DFT results

## Ag3SbS3 (space group P63)
HSE06 results
computed electronic band gap: 2.3 eV
observed: Ag3SbS3 (pyrargyrite, R3c): band gap 1.8 eV

## YZrI₆ (space group No. 189)
HSE06 results
computed electronic band gap: 1.6 eV

## zincblende mercuric selenide (space group No. 216)
HSE06 results
computed electronic band gap: 0.0 eV
observed: band gap 0.0 eV (zero-gap material)

## thortveitite-type Mg2As2O7 (space group C2/m)
PBE results
computed electronic band gap: 3.2 eV

## Magnéli phase V₆O₁₁
r²SCANh results
computed electronic band gap: 0.3 eV

## Cs2InGaCl6 (space group Fm-3m)
HSE06 results
computed electronic band gap: 2.3 eV

## RbAlSe2 (space group C2/c)
HSEsol results
computed electronic band gap: 3.5 eV

## Sc2Cl3 (space group C2/m)
HSE06 results
computed electronic band gap: 1.1 eV